DFT results

With r²SCAN on HSE06 geometries, we obtain for N on O's site next to Ti on Hf's site in HfO2 (Pca21) (charge 0, spin 1/2, on the O site with 3 Hf at a mean 2.10 Å, about C1 symmetry, nucleus: O with 2 Hf at 2.04 to 2.14 Å and 1 Ti at 2.07 Å, 2.61 Å from the atom with the most spin) (remark: this charge is never the stable one; the electron may be partly the host's own) a quadrupolar coupling constant χ of oxygen-17 of 1.63 MHz and a spin density integrated over the atom's Voronoi cell of 0.041 electrons.